First-principles data

We ran r²SCAN+rVV10 on an O vacancy near the interface of amorphous SiO2 on amorphous InGaZnO4 (model 2) (2.1 Å into the amorphous InGaZnO4 from interface 2, total charge 0, reaction: the O vacancy + H2 → 2 H on its cations) (remark: one path at one site in one model; the H2 is bound to the site; not checked against measurements) and found that its relative energy of the final state (zero: separated neutral site and H2 gas molecule) is -0.04 eV.

When an O vacancy near the interface of amorphous Al2O3 on bixbyite In2O3(001) (5.1 Å into the amorphous Al2O3 from interface 2, total charge 0, reaction: the O vacancy + H2 → 2 H on its cations) is calculated with HISS (remark: one path at one site in one model; not checked against measurements), the relative energy of the final state (zero: separated neutral site and H2 gas molecule) is -1.12 eV.

When near-interfacial V_O in an amorphous Al2O3/InGaZnO4 bilayer, both layers amorphous (2.0 Å into the amorphous Al2O3 from interface 2, total charge 0, reaction: the O vacancy + H2 → 2 H on its cations) is calculated with HSE06 hybrid DFT (remark: one path at one site in one model; may include a change elsewhere in the stack; not checked against measurements), the relative energy of the final state (zero: separated neutral site and H2 gas molecule) is -0.21 eV.

When regular Ga–O bond near the interface between amorphous InGaZn4O7 and amorphous HfO2 on top of it (2.1 Å into the amorphous InGaZn4O7 from interface 1, total charge 0, reaction: Ga-O + H2 → Ga-H + H-O) is calculated with r²SCAN+rVV10 (remark: one path at one site in one model; the products have a lower arrangement; not checked against measurements), the relative energy of the final state (zero: separated neutral site and H2 gas molecule) is 0.92 eV.

We ran RPBE on regular Hf–O bond near the interface between amorphous InGa3Zn2O8 and amorphous HfO2 on top of it (3.0 Å into the amorphous HfO2 from interface 1, total charge 0, reaction: Hf-O + H2 → Hf-H + H-O) (remark: one path at one site in one model; the products have a lower arrangement; not checked against measurements) and found that its relative energy of the final state (zero: separated neutral site and H2 gas molecule) is 1.88 eV.

We ran r2SCAN meta-GGA on near-interfacial V_O in an amorphous HfO2/In2O3 bilayer, both layers amorphous (6.5 Å into the amorphous In2O3 from interface 1, total charge 0, reaction: the O vacancy + H2 → 2 H on its cations) (remark: one path at one site in one model; not checked against measurements) and found that its relative energy of the final state (zero: separated neutral site and H2 gas molecule) is 0.47 eV.

We ran HISS on an O vacancy near the interface of monoclinic HfO2(001) on amorphous SiO2 (2.5 Å into the monoclinic HfO2 from interface 1, total charge 0, reaction: among the atoms of the O vacancy + H2, a step that breaks Hf-H and forms Hf-H and Hf-H) (remark: one path at one site in one model; the path dips below its end; the products have a lower arrangement; not checked against measurements) and found that its relative energy of the final state (zero: separated neutral site and H2 gas molecule) is -0.73 eV.

We ran RPBE on a vacant oxygen site near the boundary between amorphous Al2O3 and the (-201) face of β-phase Ga2O3 (3.1 Å into the amorphous Al2O3 from interface 1, total charge 0, reaction: the O vacancy + H2 → 2 H on its cations) (remark: one path at one site in one model; not checked against measurements) and found that its relative energy of the final state (zero: separated neutral site and H2 gas molecule) is -0.09 eV.

We ran r2SCAN meta-GGA on regular Al–O bond near the interface between amorphous In3GaZn2O8 and amorphous Al2O3 on top of it (2.8 Å into the amorphous Al2O3 from interface 2, total charge 0, reaction: Al-O + H2 → Al-H + H-O) (remark: one path at one site in one model; the products have a lower arrangement; not checked against measurements) and found that its relative energy of the final state (zero: separated neutral site and H2 gas molecule) is 1.93 eV.